When tetragonal HfNbRuZn intermetallic (I4/mmm) is calculated with DFT (PBEsol), the longitudinal wave velocity of the polycrystalline aggregate is 4.620 km/s, the transverse wave speed c_T in a polycrystalline solid is 2.112 km/s and the Debye temperature from elastic constants is 279.5 K.
We ran PET-OMat-S (machine-learned potential) on cubic MoFeCoSi (molybdenum iron cobalt silicide) (F-43m) and found that its longitudinal wave velocity of the polycrystalline aggregate is 6.195 km/s, its transverse wave speed c_T in a polycrystalline solid is 2.710 km/s and its Debye temperature from elastic constants is 396.2 K.
We ran PET-OMAD-S (machine-learned potential) on Hf4BN3 (Pm-3m) and found that its longitudinal wave velocity of the polycrystalline aggregate is 5.787 km/s, its transverse wave speed c_T in a polycrystalline solid is 3.454 km/s and its Debye temperature from elastic constants is 498.6 K.
We ran DFT (PBEsol) on Na4Be4AsP3 (I4mm) and found that its longitudinal wave velocity of the polycrystalline aggregate is 6.230 km/s, its transverse wave speed c_T in a polycrystalline solid is 3.768 km/s and its Debye temperature from elastic constants is 492.8 K.
When rhombohedral Sr7CaP4 (strontium calcium phosphide) (R3m) is calculated with HSE06+D3(BJ), the longitudinal wave velocity of the polycrystalline aggregate is 3.459 km/s, the transverse wave speed c_T in a polycrystalline solid is 1.900 km/s and the Debye temperature from elastic constants is 186.1 K.
We ran PBEsol+D4+SOC on orthorhombic Al4PAsSb2 (Pmm2) and found that its longitudinal wave velocity of the polycrystalline aggregate is 5.417 km/s, its transverse wave speed c_T in a polycrystalline solid is 2.972 km/s and its Debye temperature from elastic constants is 338.7 K.
We ran DFT (r2SCAN) on ScFe2In (Fm-3m) (remark: doubtful) and found that its longitudinal wave velocity of the polycrystalline aggregate is 4.253 km/s, its transverse wave speed c_T in a polycrystalline solid is 1.685 km/s and its Debye temperature from elastic constants is 223.6 K.
When orthorhombic SrCa3TeS3 (Amm2) is calculated with DFT (PBEsol), the longitudinal wave velocity of the polycrystalline aggregate is 5.283 km/s, the transverse wave speed c_T in a polycrystalline solid is 3.116 km/s and the Debye temperature from elastic constants is 348.6 K.
When cubic NaMgBi intermetallic (F-43m) is calculated with AM05, the longitudinal wave velocity of the polycrystalline aggregate is 3.272 km/s, the transverse wave speed c_T in a polycrystalline solid is 1.886 km/s and the Debye temperature from elastic constants is 201.3 K.
When tetragonal Na2MnSnS4 (sodium manganese tin sulfide) (I-4) is calculated with DFT (PBEsol), the longitudinal wave velocity of the polycrystalline aggregate is 3.555 km/s, the transverse wave speed c_T in a polycrystalline solid is 1.586 km/s and the Debye temperature from elastic constants is 183.0 K.
When Al5P3As2 (C2) is calculated with DFT (PBEsol), the longitudinal wave velocity of the polycrystalline aggregate is 6.868 km/s, the transverse wave speed c_T in a polycrystalline solid is 3.835 km/s and the Debye temperature from elastic constants is 458.1 K.
We ran hybrid DFT (HSE06) on orthorhombic Sr2NiAgSi6 (strontium nickel silver silicide) (Amm2) and found that its longitudinal wave velocity of the polycrystalline aggregate is 5.623 km/s, its transverse wave speed c_T in a polycrystalline solid is 3.193 km/s and its Debye temperature from elastic constants is 400.7 K.